crystal  symmetry  system  functional  result  expt.
BaSrHf2O6  Pmm2  -  DFT-HSE06  computed band gap 5.21 eV  -
antifluorite dilithium telluride  Fm-3m, no. 225  under uniaxial strain of -4.5% in the [001] direction, other dimensions fixed  DFT-PBEsol  energy relative to the unstrained cell 7.029 meV/atom; uniaxial stress, positive in tension -2.298 GPa  -
zinc-blende AlAs  F-43m  -  DFT-r2SCAN  bulk modulus 76 GPa  bulk modulus = 77 GPa (zincblende)
orthorhombic CdHgTe3Zn  Imm2, no. 44  -  Stillinger-Weber (force field)  lowest optical phonon at the zone centre (negative if imaginary) 48.48 cm⁻¹  -